Task: estimate the DFT (r2SCAN) result for TlMn2Cl6 (Pc).
Answer: E_f -1.37 eV per atom

Q: What does DFT (r2SCAN) give for NaCeSe2 (R-3m)?
A: The E_f is -1.98 eV per atom.

Task: estimate the DFT (r2SCAN) result for AgGe4P3 (Amm2).
Answer: E_f 0.01 eV per atom

Q: What does DFT (r2SCAN) give for V2ReOs2Al (P-3m1)?
A: The E_f is -0.52 eV per atom.

Q: What does DFT-PBE give for TiTaVB6 (R3m)?
A: The E_f is -0.83 eV per atom.

Q: What does r2SCAN+rVV10 give for RbAg2NbS4 (P-1)?
A: The E_f is -0.84 eV per atom.

Q: What does DFT (LDA) give for Y2AlGe2 (Immm)?
A: The E_f is -0.84 eV per atom.

Task: estimate the r2SCAN+rVV10 result for Na2GdAcTe4 (Cccm).
Answer: E_f -1.57 eV per atom